Calculations on MgZnSiO$_{4}$ (#24) with MACE-MPA-0+D3(BJ) (machine-learned potential) yield a θ$_{D}$ from elastic constants of 472.3 K.

Calculations on In$_{2}$Ga$_{2}$AlSb$_{5}$ (#8) with MACE-MPA-0 (machine-learned potential) yield a θ$_{D}$ from elastic constants of 214.8 K.